DFT results

PBEsol on HSE06 geometries run on diamond cubic Si, Zn–Ge complex (Zn_Si–Ge_Si), charge 0, spin 1, about Cs symmetry, nucleus: Ge with 3 Si at 2.37 to 2.40 Å and 1 Zn at 2.50 Å, part of the defect and with the most spin (remark: the ground state is unsure) finished: spin-up minus spin-down electron count in the atom's Voronoi cell = 0.177 electrons